Simulation summary

r2SCAN+rVV10 shifted to the HSE06 gap gives Cs3Pr2HoSe6 [C2/m, monoclinic] a zero-frequency electronic refractive index of 2.28, an ε∞ of 5.22, a real part of the complex refractive index at 589 nm of 2.44, a static electronic birefringence of 0.088, a double refraction for 589 nm light of 0.127 and a Vd of 9.7.

r2SCAN meta-GGA gives Ti8ON4 [P-4m2] an electronic DOS at the Fermi energy of 0.60 per eV per atom.

r2SCAN meta-GGA predicts that La2Pd9Ga [Cmmm, orthorhombic] has a La 5d projected DOS at the Fermi level (states/eV per La atom) of 0.33, a La 4f projected DOS at the Fermi level (states/eV per La atom) of 0.039, a Pd 4d projected DOS at the Fermi level (states/eV per Pd atom) of 0.31, a Ga 4s projected DOS at the Fermi level (states/eV per Ga atom) of 0.058 and a Ga 4p projected DOS at the Fermi level (states/eV per Ga atom) of 0.47.

r2SCAN+rVV10 gives K2PCl5 [I4mm, tetragonal] a mean atomic volume of 27.0 A^3/atom.

r2SCAN+rVV10 predicts that RbZnIF2 [Cmcm] has a mean Bader atomic volume of rubidium of 27.1 Å³, a mean Bader atomic volume of zinc of 10.8 Å³, a mean Bader atomic volume of iodine of 53.9 Å³ and a mean Bader atomic volume of fluorine of 16.6 Å³.

r2SCAN+rVV10 predicts that KNa2YBr6 [R3, rhombohedral] has an energy separation between the two highest valence bands of 0.00 eV.

r2SCAN meta-GGA predicts that LaYCu [I4mm, tetragonal] has a free-carrier plasma energy without interband screening of 3.10 eV, a minimum unscreened plasma energy over polarizations of 2.25 eV, a lowest plasmon frequency of 11.36 eV, a −Re(ε)/Im(ε) at a wavelength of 633 nm of 0.40, an absorptance averaged over the solar spectrum in the opaque limit of 38 % and a daylight transmission at 10 nm thickness of 30 %.

r2SCAN+rVV10 predicts that Tl4BiSc3Te8 [R-3m] has an unsigned quadrupole coupling constant (QCC) of Sc of 1.88 MHz and a highest nuclear quadrupole resonance frequency of scandium of 0.383 MHz.

r2SCAN meta-GGA gives MnCo4Ga5 [P4/mmm, tetragonal] a mean atomic volume of 12.1 A^3/atom.

r2SCAN + SOC gives Cs2RbPaSe4 [P2/m] a valence-band spin splitting of 0.00 meV, a VB spin-splitting coefficient α of 0.00 eV Å, a spin splitting of the conduction band of 0.00 meV and a conduction-band spin-splitting coefficient α of 0.00 eV Å.

r2SCAN+rVV10 gives Ag2HgSnTe4 [I-42m, tetragonal] an electronic DOS at the Fermi energy of 0.009 per eV per atom.

r2SCAN meta-GGA gives TiTaMn2Rh2Al2 [P-4m2, tetragonal] a D(EF) with spin-orbit interaction of 0.05 per eV per atom and an E_coh (SOC) of 5.13 eV atom⁻¹.